Computed values

compound, symmetry, system, theory, remark, result
HfSnO4, Cmmm, external pressure of 7.5 GPa, DFT (PBEsol), -, lowest optical phonon at the zone centre (negative if imaginary) 76.56 cm⁻¹; mean lattice thermal conductivity at 300 K 29.39 W/(m K); mean lattice thermal conductivity at 300 K with a single isotope of each element 29.89 W/(m K)
Al2Se5, C2/m, uniaxial [010] strain of -1%, r2SCAN+D3(BJ), -, lattice constant a 12.78 Å; lattice constant b 3.737 Å; lattice constant c 9.056 Å; density 4.295 g/cm³; mean distance to the nearest neighbour 2.408 Å; shortest distance from Se to its first shell of neighbours 2.334 Å
ZrNbSn, I4/mmm, +3% biaxial strain in the (110) plane, r2SCAN meta-GGA, -, "density of states within about 0.2 eV of the Fermi level 0.556 states/eV per atom; energy relative to the unstrained cell 35.46 meV/atom; mean in-plane stress, positive in tension 8.345 GPa"
VInPF6, P3, -, DFT (PBEsol), -, net magnetic moment 0.33 μB per atom
MgSr2Zn, Fm-3m, -, MACE-MPA-0 (machine-learned potential), -, longitudinal speed of sound in a polycrystal 3.492 km/s; transverse speed of sound in a polycrystal 2.088 km/s; elastic Debye temperature 213.7 K
In4GaAsSb4, R3m, -, DFT (PBEsol), -, calculated band gap 0.00 eV
CdSiP2, Pna21, -, r2SCAN meta-GGA, -, volume 21.3 Å³ per atom
BeIn2SnAs2P2, C2, external pressure of 1 GPa, HSE06 hybrid DFT, -, calculated band gap 1.34 eV
Hg3Zn4Te7, I-4m2, -, TASK, -, hole mass (harmonic mean over directions) 0.177 m_e
Li3CoNi5Ge3, Imm2, -, r2SCAN meta-GGA, -, mean distance from Ni to its 8 nearest neighbours 2.428 Å
In3As2Sb, P3m1, -, PET-OMat-S (machine-learned potential), -, mean lattice thermal conductivity at 300 K 7.957 W/(m K); lattice thermal conductivity across the c axis at 300 K 8.053 W/(m K); lattice thermal conductivity along the c axis at 300 K 7.765 W/(m K); mean lattice thermal conductivity at 300 K with a single isotope of each element 7.978 W/(m K)
Na2MnSnCl6, R3, -, DFT (PBEsol), -, formation energy -1.36 eV per atom
BiTlF6, R-3, "+2.4% biaxial strain parallel to (10-10), zero out-of-plane strain", r2SCAN meta-GGA, -, calculated band gap 2.88 eV
CaScCu2Si2, P-3m1, -, r2SCAN-L, -, density of states within about 0.2 eV of the Fermi level 0.439 states/eV per atom
YNiAl5, P4/mmm, -, HSE06 hybrid DFT, -, calculated band gap 0.00 eV
SrGa2H6, R3m, -, r2SCAN+D3(BJ), without LO-TO splitting, highest zone-center phonon frequency 1882 cm⁻¹